Simulation summary

Fm-3m KCl(100) on P63/mmc BN(0001)
functional: r²SCAN+rVV10 with HSE06 band edges
valence band lineup (KCl measured from BN): -0.360 eV
conduction band lineup (KCl measured from BN): 0.717 eV

orthorhombic Ag₂BaSnS₄(001)/tetragonal MnF₂(110) stack
functional: r²SCAN+rVV10 with HSE06 band edges
valence band lineup (Ag₂BaSnS₄ measured from MnF₂): 1.89 eV
conduction band lineup (Ag₂BaSnS₄ measured from MnF₂): -1.60 eV

cubic O1 Sc3 Zr1 (Pm3̄m), no spin
functional: DFT-r2SCAN
mean atomic volume: 18.5 Å^3/atom

B1 NaI(100)/orthorhombic BaSi₂O₅(100) stack
functional: r²SCAN+rVV10 with HSE06 band edges
valence band lineup (NaI measured from BaSi₂O₅): 2.60 eV
conduction band lineup (NaI measured from BaSi₂O₅): 0.387 eV

rhombohedral BaNiF₆(112̄0)/monoclinic SrSiO₃(101̄) stack
functional: r²SCAN+rVV10 with HSE06 band edges
valence band lineup (BaNiF₆ measured from SrSiO₃): -2.27 eV
conduction band lineup (BaNiF₆ measured from SrSiO₃): -4.74 eV

rock-salt MgO(100) grown on chalcopyrite MgGeP₂(101)
functional: r²SCAN+rVV10
work of separation (WoS): 0.699 J/m²
shortest film–substrate distance: 2.01 angstrom
interface dipole potential step ΔV: -1.36 eV

monolayer MoS2 on TaS2
functional: r²SCAN+rVV10
unrelaxed work of separation W_sep: 0.301 J/m²
interfacial separation d_int: 3.31 angstrom
contact work function: 6.14 eV
sheet-induced vacuum level shift: -0.191 eV

1L-MoO₃/1L-CdI₂
functional: r²SCAN+rVV10 with HSE06 band edges
remark: unreliable, as it has next to no gap; this method failed a lab check: barrier for holes
valence band lineup (CdI₂ measured from MoO₃): 2.55 eV